First-principles data

Calculations on PtCaBN [P4/nmm] with PET-OMAD-S (machine-learned potential) yield a B_0 of 147 GPa. With PET-OMat-S (machine-learned potential), we obtain for Zn2Cu4La [I4/mmm] a B_0 of 88 GPa. With HISS, we obtain for Al6Pd4RuCo [I4/mmm] a B_0 of 181 GPa. With PET-OMAD-S (machine-learned potential), we obtain for InAgTeSe [P1] a B_0 of 60 GPa. Calculations on AlIn4P2Sb3 [R3m] with DFT-PBEsol yield a B_0 of 52 GPa. Calculations on MgLiSeCl [R3m] with PET-OMAD-S (machine-learned potential) yield a B_0 of 30 GPa. With DFT-PBEsol, we obtain for Cd2Si2AsP3 [C2] a B_0 of 79 GPa. Calculations on CuTi [Pmma] with DFT-PBEsol (remark: doubtful: it relaxed to a cell whose proportions differ from the given one's by over 8%) yield a B_0 of 141 GPa.